First-principles data

DFT-r2SCAN gives Ba4BiO6 in R-3c a calculated band gap of 0.00 eV.